First-principles data

NiSiF6·6H2O in R-3, rhombohedral was studied in r2SCAN+U+rVV10 shifted to the HSE06 gap, where its onset of direct absorption at 1 per μm equals 7.54 eV, its computed onset above band gap equals 0.77 eV, its onset of direct absorption at 10 per μm equals 7.61 eV, its direct absorption at 589 nm equals 0.00 per μm and its efficiency of an ideal solar cell 0.5 μm thick by direct absorption equals 0.0 %.

C20H15NO3 in P-1, triclinic was studied in r2SCAN+rVV10 shifted to the HSE06 gap, where its onset of direct absorption at 1 per μm equals 2.80 eV, its computed onset above band gap equals 0.06 eV, its onset of direct absorption at 10 per μm equals 2.83 eV, its direct absorption at 589 nm equals 0.00 per μm and its efficiency of an ideal solar cell 0.5 μm thick by direct absorption equals 6.6 %.

Within r2SCAN+U shifted to the HSE06 gap, Sn2CrF11 in Iba2, orthorhombic is found to have an onset of direct absorption at 1 per μm of 4.52 eV, a computed onset above band gap of 0.20 eV, an onset of direct absorption at 10 per μm of 6.91 eV, a direct absorption at 589 nm of 0.00 per μm and an efficiency of an ideal solar cell 0.5 μm thick by direct absorption of 0.0 %.

Within r2SCAN shifted to the HSE06 gap, AgLiGeF6 in P-31c, trigonal is found to have an onset of direct absorption at 1 per μm of 5.21 eV, a computed onset above band gap of 0.59 eV, an onset of direct absorption at 10 per μm of 8.30 eV, a direct absorption at 589 nm of 0.00 per μm and an efficiency of an ideal solar cell 0.5 μm thick by direct absorption of 0.0 %.

RaGeTeO6 in P-6c2, hexagonal was studied in r2SCAN shifted to the HSE06 gap, where its onset of direct absorption at 1 per μm equals 5.31 eV, its computed onset above band gap equals 0.63 eV, its onset of direct absorption at 10 per μm equals 5.76 eV, its direct absorption at 589 nm equals 0.00 per μm and its efficiency of an ideal solar cell 0.5 μm thick by direct absorption equals 0.0 %.

Within r2SCAN+rVV10 shifted to the HSE06 gap, C20H36Sn2 in P-1, triclinic is found to have an onset of direct absorption at 1 per μm of 3.49 eV, a computed onset above band gap of 0.25 eV, an onset of direct absorption at 10 per μm of 3.56 eV, a direct absorption at 589 nm of 0.00 per μm and an efficiency of an ideal solar cell 0.5 μm thick by direct absorption of 1.2 %.

BaOCNI in Pnma, orthorhombic was studied in r2SCAN shifted to the HSE06 gap + spin-orbit coupling, where its onset of direct absorption at 1 per μm equals 5.50 eV, its computed onset above band gap equals 0.13 eV, its onset of direct absorption at 10 per μm equals 5.79 eV, its direct absorption at 589 nm equals 0.00 per μm and its efficiency of an ideal solar cell 0.5 μm thick by direct absorption equals 0.0 %.

YSbI6 in C2, monoclinic was studied in r2SCAN+rVV10 shifted to the HSE06 gap, where its onset of direct absorption at 1 per μm equals 3.12 eV, its computed onset above band gap equals 0.10 eV, its onset of direct absorption at 10 per μm equals 3.23 eV, its direct absorption at 589 nm equals 0.00 per μm and its efficiency of an ideal solar cell 0.5 μm thick by direct absorption equals 3.1 %.

Within r2SCAN shifted to the HSE06 gap, Pa2MnCdO8 in C2, monoclinic is found to have an onset of direct absorption at 1 per μm of 3.14 eV, a computed onset above band gap of 0.10 eV, an onset of direct absorption at 10 per μm of 3.71 eV, a direct absorption at 589 nm of 0.00 per μm and an efficiency of an ideal solar cell 0.5 μm thick by direct absorption of 3.0 %.

ZnLi2Cs2F6 in R-3m, rhombohedral was studied in r2SCAN shifted to the HSE06 gap, where its onset of direct absorption at 1 per μm equals 8.70 eV, its computed onset above band gap equals 0.86 eV, its onset of direct absorption at 10 per μm equals 9.13 eV, its direct absorption at 589 nm equals 0.00 per μm and its efficiency of an ideal solar cell 0.5 μm thick by direct absorption equals 0.0 %.

CaSr3N2Cl2 in Cm, monoclinic was studied in r2SCAN shifted to the HSE06 gap, where its onset of direct absorption at 1 per μm equals 3.07 eV, its computed onset above band gap equals 0.05 eV, its onset of direct absorption at 10 per μm equals 3.72 eV, its direct absorption at 589 nm equals 0.00 per μm and its efficiency of an ideal solar cell 0.5 μm thick by direct absorption equals 3.8 %.

Within r2SCAN+rVV10 shifted to the HSE06 gap, ReF7 in P-1, triclinic is found to have an onset of direct absorption at 1 per μm of 4.52 eV, a computed onset above band gap of 0.17 eV, an onset of direct absorption at 10 per μm of 5.46 eV, a direct absorption at 589 nm of 0.00 per μm and an efficiency of an ideal solar cell 0.5 μm thick by direct absorption of 0.0 %.

TbRbP4O12 in P21/c, monoclinic was studied in r2SCAN shifted to the HSE06 gap (remark: 4f levels left out), where its onset of direct absorption at 1 per μm equals 8.27 eV, its computed onset above band gap equals 0.72 eV, its onset of direct absorption at 10 per μm equals 8.56 eV, its direct absorption at 589 nm equals 0.00 per μm and its efficiency of an ideal solar cell 0.5 μm thick by direct absorption equals 0.0 %.

Within r2SCAN shifted to the HSE06 gap, RbKPuF6 in P-31c is found to have an onset of direct absorption at 1 per μm of 6.96 eV, a computed onset above band gap of 2.96 eV, an onset of direct absorption at 10 per μm of 7.51 eV, a direct absorption at 589 nm of 0.00 per μm and an efficiency of an ideal solar cell 0.5 μm thick by direct absorption of 0.0 %.

Within r2SCAN shifted to the HSE06 gap, Nd2WO6 in P212121 (remark: 4f levels left out) is found to have an onset of direct absorption at 1 per μm of 4.91 eV, a computed onset above band gap of 0.02 eV, an onset of direct absorption at 10 per μm of 5.23 eV, a direct absorption at 589 nm of 0.00 per μm and an efficiency of an ideal solar cell 0.5 μm thick by direct absorption of 0.0 %.

Within r2SCAN shifted to the HSE06 gap, PtNa2O2 in Immm, orthorhombic is found to have an onset of direct absorption at 1 per μm of 3.32 eV, a computed onset above band gap of 0.23 eV, an onset of direct absorption at 10 per μm of 3.60 eV, a direct absorption at 589 nm of 0.00 per μm and an efficiency of an ideal solar cell 0.5 μm thick by direct absorption of 2.0 %.

Within r2SCAN shifted to the HSE06 gap, HfTi3O8 in P-1 is found to have an onset of direct absorption at 1 per μm of 4.18 eV, a computed onset above band gap of 0.12 eV, an onset of direct absorption at 10 per μm of 4.39 eV, a direct absorption at 589 nm of 0.00 per μm and an efficiency of an ideal solar cell 0.5 μm thick by direct absorption of 0.0 %.

Within r2SCAN+rVV10 shifted to the HSE06 gap, C14H9ClN4O2 in P21, monoclinic is found to have an onset of direct absorption at 1 per μm of 3.32 eV, a computed onset above band gap of 0.30 eV, an onset of direct absorption at 10 per μm of 4.21 eV, a direct absorption at 589 nm of 0.00 per μm and an efficiency of an ideal solar cell 0.5 μm thick by direct absorption of 1.8 %.

Within r2SCAN+rVV10 shifted to the HSE06 gap, C13H12N4O4 in P21, monoclinic is found to have an onset of direct absorption at 1 per μm of 2.95 eV, a computed onset above band gap of 0.00 eV, an onset of direct absorption at 10 per μm of 3.00 eV, a direct absorption at 589 nm of 0.00 per μm and an efficiency of an ideal solar cell 0.5 μm thick by direct absorption of 5.2 %.

CuBaBr3 in P21/c, monoclinic was studied in r2SCAN+rVV10 shifted to the HSE06 gap, where its onset of direct absorption at 1 per μm equals 4.41 eV, its computed onset above band gap equals 0.28 eV, its onset of direct absorption at 10 per μm equals 5.03 eV, its direct absorption at 589 nm equals 0.00 per μm and its efficiency of an ideal solar cell 0.5 μm thick by direct absorption equals 0.0 %.

Within r2SCAN+rVV10 shifted to the HSE06 gap, C16H17AlBrNS in P-1, triclinic is found to have an onset of direct absorption at 1 per μm of 3.49 eV, a computed onset above band gap of 0.05 eV, an onset of direct absorption at 10 per μm of 3.74 eV, a direct absorption at 589 nm of 0.00 per μm and an efficiency of an ideal solar cell 0.5 μm thick by direct absorption of 1.3 %.

Ba2PbSi2O6(SO4) in Pnma was studied in r2SCAN shifted to the HSE06 gap, where its onset of direct absorption at 1 per μm equals 5.88 eV, its computed onset above band gap equals 0.64 eV, its onset of direct absorption at 10 per μm equals 5.95 eV, its direct absorption at 589 nm equals 0.00 per μm and its efficiency of an ideal solar cell 0.5 μm thick by direct absorption equals 0.0 %.

Hf3CdRb2O8 in R3m, rhombohedral was studied in r2SCAN shifted to the HSE06 gap, where its onset of direct absorption at 1 per μm equals 5.15 eV, its computed onset above band gap equals 0.36 eV, its onset of direct absorption at 10 per μm equals 5.90 eV, its direct absorption at 589 nm equals 0.00 per μm and its efficiency of an ideal solar cell 0.5 μm thick by direct absorption equals 0.0 %.

Within r2SCAN+U shifted to the HSE06 gap, Tl2VF5 in C2/c is found to have an onset of direct absorption at 1 per μm of 4.68 eV, a computed onset above band gap of 1.12 eV, an onset of direct absorption at 10 per μm of 5.51 eV, a direct absorption at 589 nm of 0.00 per μm and an efficiency of an ideal solar cell 0.5 μm thick by direct absorption of 0.2 %.